Calculated properties

formula  symmetry  case  functional  result
ZnMgSSe  P3m1  under 1.5 GPa  PBEsol  volume per atom 22.0 Å3/atom
4H-silicon carbide  -  under 7.5 GPa  PET-MAD-S 1.6 (machine-learned potential)  lowest optical phonon frequency at Γ (imaginary shown as negative) 191.4 cm^-1